Calculated properties

Crystal & Symmetry & Theory & Result \\
\hline
RbAl2Br8 & C2/m & r2SCAN+rVV10 & mean Bader basin volume (Rb) 29.1 Å³; mean Bader basin volume (Al) 5.3 Å³; mean Bader basin volume (Br) 40.0 Å³ \\
Ti3Fe2Co & P-3m1 & r2SCAN & mean Bader basin volume (Ti) 9.8 Å³; mean Bader basin volume (Fe) 16.5 Å³; mean Bader basin volume (Co) 16.4 Å³ \\
K3AgS2 & R-3c & r2SCAN+rVV10 & mean Bader basin volume (K) 23.3 Å³; mean Bader basin volume (Ag) 32.6 Å³; mean Bader basin volume (S) 41.2 Å³ \\
V3Mn4Ge & Pmmm & r2SCAN & mean Bader basin volume (V) 12.0 Å³; mean Bader basin volume (Mn) 14.1 Å³; mean Bader basin volume (Ge) 17.6 Å³ \\
Nb4W3Mn & P4/mmm & r2SCAN & mean Bader basin volume (Nb) 14.8 Å³; mean Bader basin volume (W) 19.3 Å³; mean Bader basin volume (Mn) 15.0 Å³ \\
Sr2Ir3AgGa4 & P-4m2 & r2SCAN & mean Bader basin volume (Sr) 17.6 Å³; mean Bader basin volume (Ir) 26.5 Å³; mean Bader basin volume (Ag) 20.0 Å³; mean Bader basin volume (Ga) 15.2 Å³ \\
LaMg3Rh8 & R3m & r2SCAN & mean Bader basin volume (Mg) 6.2 Å³; mean Bader basin volume (La) 19.4 Å³; mean Bader basin volume (Rh) 20.4 Å³ \\
CaCoP & P213 & r2SCAN & mean Bader basin volume (Ca) 13.6 Å³; mean Bader basin volume (Co) 16.4 Å³; mean Bader basin volume (P) 22.1 Å³ \\
LaRh2Cu3 & P6/mmm & r2SCAN & mean Bader basin volume (La) 20.0 Å³; mean Bader basin volume (Rh) 17.2 Å³; mean Bader basin volume (Cu) 13.8 Å³ \\
Nb10Ge6N & P-31m & r2SCAN & mean Bader basin volume (Nb) 14.9 Å³; mean Bader basin volume (Ge) 18.4 Å³; mean Bader basin volume (N) 10.5 Å³ \\
LuFe4Cm3O12 & Pm & r2SCAN+U & mean Bader basin volume (Lu) 11.9 Å³; mean Bader basin volume (Fe) 7.4 Å³; mean Bader basin volume (Cm) 16.1 Å³; mean Bader basin volume (O) 11.9 Å³ \\
Ti5AuGa4 & P4/mmm & r2SCAN & mean Bader basin volume (Ti) 11.8 Å³; mean Bader basin volume (Au) 21.6 Å³; mean Bader basin volume (Ga) 19.2 Å³ \\
Y2PdCuAl4 & Amm2 & r2SCAN & mean Bader basin volume (Y) 16.0 Å³; mean Bader basin volume (Pd) 31.2 Å³; mean Bader basin volume (Cu) 24.4 Å³; mean Bader basin volume (Al) 15.1 Å³ \\
GdCBr & C2/m & r2SCAN+rVV10 & mean Bader basin volume (Gd) 16.6 Å³; mean Bader basin volume (C) 14.0 Å³; mean Bader basin volume (Br) 35.7 Å³ \\
C16H15N5O & P-1 & r2SCAN+rVV10 & mean Bader basin volume (C) 9.9 Å³; mean Bader basin volume (H) 6.4 Å³; mean Bader basin volume (O) 18.2 Å³; mean Bader basin volume (N) 11.6 Å³ \\
Ce2Al3Ge4 & Cmce & r2SCAN & mean Bader basin volume (Ce) 21.1 Å³; mean Bader basin volume (Al) 10.2 Å³; mean Bader basin volume (Ge) 27.2 Å³ \\
La2CoRh3As4 & P-4m2 & r2SCAN & mean Bader basin volume (La) 20.8 Å³; mean Bader basin volume (Co) 13.9 Å³; mean Bader basin volume (Rh) 18.4 Å³; mean Bader basin volume (As) 18.4 Å³ \\
HgBrF5 & C2/c & r2SCAN+rVV10 & mean Bader basin volume (Hg) 17.6 Å³; mean Bader basin volume (Br) 16.7 Å³; mean Bader basin volume (F) 12.4 Å³ \\
Sc3AlSi2 & Immm & r2SCAN & mean Bader basin volume (Sc) 12.0 Å³; mean Bader basin volume (Al) 15.6 Å³; mean Bader basin volume (Si) 30.5 Å³ \\
HgAs2Cl6 & C2/c & r2SCAN+rVV10 & mean Bader basin volume (Hg) 33.1 Å³; mean Bader basin volume (As) 18.4 Å³; mean Bader basin volume (Cl) 31.1 Å³ \\
C4H4ClNOS & P21/c & r2SCAN+rVV10 & mean Bader basin volume (C) 8.9 Å³; mean Bader basin volume (H) 5.6 Å³; mean Bader basin volume (O) 16.5 Å³; mean Bader basin volume (N) 11.0 Å³; mean Bader basin volume (S) 22.9 Å³; mean Bader basin volume (Cl) 29.8 Å³ \\
SrInF5 & C2/c & r2SCAN & mean Bader basin volume (Sr) 15.8 Å³; mean Bader basin volume (In) 10.4 Å³; mean Bader basin volume (F) 12.6 Å³ \\
Eu(SH)I & P63mc & r2SCAN+rVV10 & mean Bader basin volume (Eu) 22.1 Å³; mean Bader basin volume (H) 6.2 Å³; mean Bader basin volume (S) 32.0 Å³; mean Bader basin volume (I) 50.8 Å³ \\
Li4Y3NpTe8 & R-3m & r2SCAN+rVV10 & mean Bader basin volume (Li) 4.3 Å³; mean Bader basin volume (Y) 16.3 Å³; mean Bader basin volume (Np) 23.2 Å³; mean Bader basin volume (Te) 46.4 Å³ \\